r2SCAN run on Ag2In (I4/mmm) finished: unscreened Drude ħω_p = 8.34 eV, lowest bare plasma energy over all polarisations = 7.87 eV, lowest plasmon frequency = 9.35 eV, plasmonic FOM (−Re ε/Im ε) at 633 nm = 1.1, total solar absorptance of an opaque surface = 21 %, light transmittance τv of a 10 nm layer = 27 %
r2SCAN run on Hf4ZnC2 (Cmcm) finished: CIELAB lightness = 69, a* (CIELAB colour) = 4, b* (CIELAB color) = 0.00, CIELAB chroma = 4